CsGeBr3 [Ama2] by r²SCAN+rVV10 → magnetic moment 0.00 μB/atom
Cs2MnVF6 [P-6m2] by r²SCAN+U → magnetic moment 0.00 μB/atom
K2SnSe3 [P-1, no. 2] by r²SCAN → magnetic moment 0.00 μB/atom
ordered Rb0.5K0.5MnP [P4mm, no. 99] by r²SCAN → magnetic moment 0.00 μB/atom
CrOCl [Pmmn, no. 59] by r²SCAN (remark: the magnetic order is undecided) → magnetic moment 1.00 μB/atom
antiperovskite Ca3PN [Pnma, no. 62] by r²SCAN → magnetic moment 0.00 μB/atom
TbRhBi [F-43m, no. 216] by r²SCAN (remark: 4f moments left out) → magnetic moment 0.00 μB/atom
LiCaSb [Pnma, no. 62] by r²SCAN+rVV10 → magnetic moment 0.00 μB/atom
Ti6GaAl [P-6m2] by PBE → magnetic moment 0.00 μB/atom
Ba2CuPdO4 [Amm2, no. 38] by r²SCAN → magnetic moment 0.00 μB/atom
Th2N2S [P-3m1, no. 164] by r²SCAN → magnetic moment 0.00 μB/atom
ScCoAs [Pnma] by r²SCAN → magnetic moment 0.32 μB/atom
RbSbSiS4 [P21] by PBE → magnetic moment 0.00 μB/atom
FePtAu [P4mm, no. 99] by r²SCAN → magnetic moment 1.19 μB/atom
Sc2O2(SO4) [P-4, no. 81] by PBE0 → magnetic moment 0.00 μB/atom
LuMg2Ir2Ga3 [P-6m2, no. 187] by PBE → magnetic moment 0.00 μB/atom